At the TASK level, O vacancy with added N near the amorphous HfO₂/amorphous InGaZn₄O₇ interface (2.7 Å into the a-InGaZn₄O₇ from interface 1) (remark: one site in one model; a metastable level in HSE06; the glass itself may hold the carrier; the same calculation in HSE06 missed its lab check) shows a transition level above valence band of amorphous InGaZn4O7 (+1/0) of 0.44 eV.
At the HISS level, extra H atom at an interstitial site near the amorphous Al₂O₃/amorphous InGaZn₄O₇ interface (site in a-Al₂O₃ at 3.9 Å from interface no. 1, bound to 1 O in the +1 state and to 2 Al in the -1 state) (remark: one site in one model; a metastable level in HSE06; the same calculation in HSE06 missed its lab check) shows a transition level above valence band of amorphous InGaZn4O7 (0/-1) of 2.28 eV.